DFT results

Within r2SCAN+rVV10, ZB Al₀.₇₅Sc₀.₂₅N containing 2.08% indium (cation basis) (zero external stress, random alloy modelled by one Al₃₅Sc₁₂InN₄₈ SQS) (remark: not checked against measurements) is found to have an energy relative to the wurtzite phase of 99.1 meV per formula unit.